DFT results

- Mo(NtBu)2(NMe2)2 adsorbed on α-cristobalite SiO2(101) with 2.4 OSiMe3 and 2.4 OH per nm², coverage 0.61 per nm², intact: ωB97M-V//r2SCAN+rVV10 (remark: not checked against measurements; one of several forms of this termination) electronic adsorption energy ΔE<sub>ads</sub>, exothermic negative -0.98 eV